When In solute at a Σ7 (111) twist boundary in fcc Cu (solute coverage of one atom per 1.16 nm²) is calculated with DFT (PBEsol) (remark: only its sign in r2SCAN was checked against measurements), the Rice-Wang strengthening energy per solute atom (positive = strengthening, negative = embrittling), solute in its most stable site on either fracture surface is -0.94 eV.
We ran RPBE on Ti-site Zn at the (131) twin boundary in the C54 phase of TiSi2 (areal solute density 1/0.73 nm⁻², indices referred to a cell with a < b < c) (remark: not checked against measurements) and found that its Rice-Wang embrittlement energy per solute atom, signed negative for embrittlers and positive for cohesion enhancers, solute not redistributed after cleavage is -0.51 eV.
When S at the coincidence interface of Mo(110) with Ti(0001) (one solute atom per 1.05 nm², matched at 15:14 surface cells, rotated by 0.4°, Ti strained by 1.4% and -0.6%) is calculated with RPBE (remark: the same calculation in r2SCAN missed its lab check; an idealized interface, with no sites tried inside the Ti; the partner has distorted; a lower, rearranged form isn't counted; the host has moments that may be an artifact), the Rice-Wang strengthening energy per solute atom (positive = strengthening, negative = embrittling), solute remaining on the Ti surface is -1.54 eV.
When P substituting for Si at the coincidence interface of tetragonal WSi2(110) with N-terminated TiN(111) (areal solute density 1/0.71 nm⁻², commensurate 4:9 surface cells, θ = 0.2°, ε(TiN) = 1.2%, 0.4%) is calculated with DFT (PBEsol) (remark: the same calculation in r2SCAN missed its lab check; an idealized interface, with no sites tried inside the TiN; the fracture surfaces are metastable), the free-surface minus interface segregation energy per solute atom (Rice-Wang, negative = embrittling), with the solute on the WSi2 fracture surface is -0.93 eV.
We ran RPBE on Ir-site Mo at the [1-10] symmetric tilt Σ3 (111) grain boundary in CsCl-type IrAl (solute coverage of one atom per 0.62 nm²) (remark: not checked against measurements; the fracture surfaces are metastable) and found that its Rice-Wang strengthening energy per solute atom (positive = strengthening, negative = embrittling), solute in its most stable site on either fracture surface is -0.75 eV.
When Na at the coincidence interface of Mo(001) with TiN(001) (one solute atom per 0.79 nm², matched at 8:9 surface cells, rotated by 45°, TiN strained by -0.7% and -0.7%) is calculated with RPBE (remark: the same calculation in r2SCAN missed its lab check; an idealized interface, with no sites tried inside the TiN), the Rice-Wang strengthening energy per solute atom (positive = strengthening, negative = embrittling), solute remaining on the Mo surface is -2.26 eV.
We ran DFT (PBEsol) on manganese substituting for silicon at the Σ5 (310)[001] symmetric tilt grain boundary in fluorite CoSi2 (solute coverage of one atom per 0.89 nm²) (remark: not checked against measurements; the fracture surfaces are metastable) and found that its Rice-Wang embrittlement energy per solute atom, signed negative for embrittlers and positive for cohesion enhancers, solute not redistributed after cleavage is -0.04 eV.
When Mo substituting for Al at the Σ5 (310)[001] symmetric tilt grain boundary in θ-CuAl2 (solute coverage of one atom per 0.91 nm²) is calculated with DFT (r2SCAN) (remark: not checked against measurements), the Rice-Wang embrittlement energy per solute atom, signed negative for embrittlers and positive for cohesion enhancers, solute not redistributed after cleavage is 0.93 eV, the change in ideal work of separation per area, solute remaining where cleavage leaves it is 0.16 J m-2 and the FS segregation energy of the solute from a substitutional site in bulk CuAl2, solute remaining at the site exposed by cleavage (negative = bound) is 0.37 eV.
We ran RPBE on interfacial In in the Cu(111)/Si3N4(0001) coincidence interface (beta polymorph of Si3N4) (areal solute density 1/0.50 nm⁻², commensurate 9:1 surface cells, θ = 0°, ε(Si3N4) = -0.3%, -0.3%) (remark: the same calculation in r2SCAN missed its lab check; an idealized interface, with no sites tried inside the Si3N4; the conductor would break within itself first; the fracture surfaces are metastable; holds only for this coverage, as the guest rebuilds the face; includes a transfer of charge that parted faces wouldn't have) and found that its free-surface minus interface segregation energy per solute atom (Rice-Wang, negative = embrittling), with the solute on the Si3N4 fracture surface is -0.67 eV.
When Co in the symmetric tilt Σ3(111)/[1-10] GB of fcc Ir (solute coverage of one atom per 0.77 nm²) is calculated with DFT (r2SCAN) (remark: only its sign was checked against measurements), the Rice-Wang embrittlement energy per solute atom, signed negative for embrittlers and positive for cohesion enhancers, solute not redistributed after cleavage is 0.11 eV and the change in ideal work of separation per area, solute remaining where cleavage leaves it is 0.02 J m-2.
When Ta substituting for Sc at the Σ3 (112)[1-10] symmetric tilt grain boundary in L12 Al3Sc (one solute atom per 1.64 nm²) is calculated with RPBE (remark: not checked against measurements; the cut leaves faces that lie above the crystal's plain ones), the Rice-Wang strengthening energy per solute atom (positive = strengthening, negative = embrittling), solute in its most stable site on either fracture surface is -0.03 eV.
We ran RPBE on interfacial Zr at coincident Cu(111)/w-AlN(0001) (Al-terminated) (areal solute density 1/0.72 nm⁻², commensurate 13:9 surface cells, θ = 13.9°, ε(AlN) = -2.2%, -2.2%) (remark: the same calculation in r2SCAN missed its lab check; an idealized interface, with no sites tried inside the AlN; the conductor would break within itself first) and found that its Rice-Wang strengthening energy per solute atom (positive = strengthening, negative = embrittling), solute remaining on the Cu surface is 0.43 eV.
We ran DFT (r2SCAN) on interfacial S in the Ru(0001)/N-TiN(111) coincidence interface (N-terminated TiN) (areal solute density 1/1.01 nm⁻², commensurate 16:13 surface cells, θ = 13.9°, ε(TiN) = 0.3%, 0.3%) (remark: this method missed its lab check; an idealized interface, with no sites tried inside the TiN) and found that its Rice-Wang strengthening energy per solute atom (positive = strengthening, negative = embrittling), solute remaining on the Ru surface is -2.86 eV and its work of separation with solute minus that without, per area (solute on the Ru side of the fracture) is -0.45 J m-2.
When interstitial F at the coincidence interface of Al3Sc(111) with N-terminated wurtzite AlN(000-1) (one solute atom per 1.16 nm², matched at 4:13 surface cells, rotated by 13.9°, AlN strained by 3.2% and 3.2%) is calculated with DFT (PBEsol) (remark: the same calculation in r2SCAN missed its lab check; an idealized interface, with no sites tried inside the AlN; the conductor would break within itself first; the fracture surfaces are metastable; includes a transfer of charge that parted faces wouldn't have), the free-surface minus interface segregation energy per solute atom (Rice-Wang, negative = embrittling), with the solute on the AlN fracture surface is 1.64 eV.
When F at the coincidence interface of Mo(110) with two sheets of graphene (1.12 nm² per solute atom, 16:22 coincidence of surface unit cells, 6.2° in-plane rotation, strain in graphene of -0.1% and -2.6%) is calculated with r²SCAN+rVV10 (remark: the same calculation in r2SCAN missed its lab check; an idealized interface, with no sites tried inside the graphene), the Rice-Wang strengthening energy per solute atom (positive = strengthening, negative = embrittling), solute remaining on the Mo surface is -1.42 eV and the work of separation with solute minus that without, per area (solute on the Mo side of the fracture) is -0.20 J m-2.
We ran DFT (PBEsol) on F at the Rh/SiO2 coincidence phase boundary, (111) plane of Rh against the O-terminated (0001) plane of α-quartz SiO2 (areal solute density 1/0.81 nm⁻², commensurate 13:4 surface cells, θ = 13.9°, ε(SiO2) = -1.5%, -1.5%) (remark: the same calculation in r2SCAN missed its lab check; an idealized interface, with no sites tried inside the SiO2; a lower, rearranged form isn't counted; the fracture surfaces are metastable; the bare oxygen-rich face may have a lower form) and found that its Rice-Wang strengthening energy per solute atom (positive = strengthening, negative = embrittling), solute remaining on the Rh surface is -1.46 eV.
When Mn substituting for Al at the coincidence interface of Al3Sc(111) with Si-terminated 3C-SiC(111) (one solute atom per 1.16 nm², matched at 4:13 surface cells, rotated by 13.9°, SiC strained by 4.1% and 4.1%) is calculated with DFT (PBEsol) (remark: the same calculation in r2SCAN missed its lab check; an idealized interface, with no sites tried inside the SiC; the conductor would break within itself first; includes a transfer of charge that parted faces wouldn't have), the free-surface minus interface segregation energy per solute atom (Rice-Wang, negative = embrittling), with the solute on the SiC fracture surface is 1.08 eV.
When niobium at the coincidence-lattice interface of rhodium (111) with the tantalum-terminated (0001) face of WC-type TaN (areal solute density 1/1.00 nm⁻², commensurate 16:13 surface cells, θ = 13.9°, ε(TaN) = 1.5%, 1.5%) is calculated with RPBE (remark: the same calculation in r2SCAN missed its lab check; an idealized interface, with no sites tried inside the TaN; the conductor would break within itself first), the free-surface minus interface segregation energy per solute atom (Rice-Wang, negative = embrittling), with the solute on the TaN fracture surface is 2.34 eV.
We ran DFT (PBEsol) on Hf at the Σ3 (111)[1-10] symmetric tilt grain boundary in bcc Mo (one solute atom per 0.69 nm²) (remark: only its sign in r2SCAN was checked against measurements) and found that its Rice-Wang strengthening energy per solute atom (positive = strengthening, negative = embrittling), solute in its most stable site on either fracture surface is -0.32 eV.
We ran DFT (PBEsol) on Ni at the coincidence interface of Cu(001) with TiN(001) (one solute atom per 0.83 nm², matched at 13:9 surface cells, rotated by 33.7°, TiN strained by 1.5% and 1.5%) (remark: the same calculation in r2SCAN missed its lab check; an idealized interface, with no sites tried inside the TiN) and found that its Rice-Wang strengthening energy per solute atom (positive = strengthening, negative = embrittling), solute remaining on the Cu surface is 0.62 eV.
When Cu_Ta at the (10-12) twin boundary of WC-type TaN (solute coverage of one atom per 0.69 nm²) is calculated with RPBE (remark: not checked against measurements), the Rice-Wang strengthening energy per solute atom (positive = strengthening, negative = embrittling), solute in its most stable site on either fracture surface is -1.29 eV.
When interfacial Re at coincident Mo(110)/w-AlN(000-1) (N-terminated) (areal solute density 1/0.84 nm⁻², commensurate 6:5 surface cells, θ = 19.5°, ε(AlN) = 1.4%, -0.6%) is calculated with DFT (PBEsol) (remark: the same calculation in r2SCAN missed its lab check; an idealized interface, with no sites tried inside the AlN), the Rice-Wang strengthening energy per solute atom (positive = strengthening, negative = embrittling), solute remaining on the Mo surface is 0.07 eV.
We ran DFT (PBEsol) on interfacial Nb at coincident Ru(0001)/TaN(0001) (WC type, Ta-terminated) (areal solute density 1/1.01 nm⁻², commensurate 16:13 surface cells, θ = 13.9°, ε(TaN) = 2.2%, 2.2%) (remark: the same calculation in r2SCAN missed its lab check; an idealized interface, with no sites tried inside the TaN; the conductor would break within itself first) and found that its free-surface minus interface segregation energy per solute atom (Rice-Wang, negative = embrittling), with the solute on the TaN fracture surface is 1.64 eV.
We ran RPBE on V at the Cu(111)/Ru(0001) coincidence interface (one solute atom per 0.72 nm², with Ru strained -2.7% and -2.7% to fit a 13:12 surface-cell match at 16.1° rotation) (remark: the same calculation in r2SCAN missed its lab check; an idealized interface, with no sites tried inside the Ru; the conductor would break within itself first) and found that its Rice-Wang strengthening energy per solute atom (positive = strengthening, negative = embrittling), solute remaining on the Cu surface is 0.99 eV.